Computed values

Q: What does DFT-LDA give for the (010) surface plane of MgTe2 (space group Pnnm) (7.0 Å thick layer)?
A: The calculated band gap is 0.7 eV.

Task: estimate the GAM result for the (10-10) surface plane of Ti3AgTe6 (space group R-3) (7.6 Å thick layer).
Answer: calculated band gap 0.0 eV

Task: estimate the PET-OMAD-S+D3(BJ) (machine-learned potential) result for Ga3SeS2 (space group Cm).
Answer: volume 21 Å³ per atom

Q: What does DFT-LDA give for the (101) surface of Ca4SnP (space group P4/mmm) (4.1 Å film) (remark: doubtful: it includes the strain energy of another functional's geometry)?
A: The surface energy is 0.6 J/m².

Q: What does HSE give for the (100) surface plane of CsAuH3 (space group I4/mmm) (6.2 Å thick layer)?
A: The calculated band gap is 4.4 eV.

Q: What does optB88-vdW give for an isolated sheet of Hf2SSe3 (space group Pmn2_1) (number of layers: 2)?
A: The hole mass (harmonic mean over directions) is 0.194 m_e.

Task: estimate the r2SCAN+rVV10 result for the (001) surface plane of Bi2SSe2 (space group Pnma) (11.5 Å thick layer).
Answer: ionization potential 5.7 eV

Task: estimate the r²SCAN result for As on the S site (As_S) in Zn5SSe3Te (space group R3m) (1-in-4 replacement).
Answer: lattice constant a 4.023 Å, lattice constant c 49.85 Å, mean distance from the doped site to its 4 nearest neighbours 2.386 Å and change in volume per atom 0.381 %